Simulation summary

We ran DFT (r2SCAN) on BaAgP (P6_3/mmc) and found that its LTC in the direction of easiest heat flow at 300 K from the phonon Boltzmann equation at the r2SCAN level is 3.92 W m-1 K-1, its phonon mean free path at which the normalized cumulative κ_L reaches 0.5 (BTE with r2SCAN, T = 300 K) is 18.5 nm and its isotopically pure average lattice thermal conductivity at 300 K (r2SCAN, BTE) is 3.79 W m-1 K-1.
We ran DFT (r2SCAN) on LiScO2 (lithium scandium oxide) (I4_1/amd) and found that its LTC in the direction of easiest heat flow at 300 K from the phonon Boltzmann equation at the r2SCAN level is 5.72 W m-1 K-1, its phonon mean free path at which the normalized cumulative κ_L reaches 0.5 (BTE with r2SCAN, T = 300 K) is 47.0 nm and its isotopically pure average lattice thermal conductivity at 300 K (r2SCAN, BTE) is 5.65 W m-1 K-1.